DFT results

Task: estimate the GGA-PBEsol result for MnGa [P213, no. 198].
Answer: D(E) averaged from about 0.2 eV below to about 0.2 eV above E_F 0.883 states/eV per atom, spin polarization around the Fermi energy -24.74 % and largest atomic spin magnetic moment 2.087 μB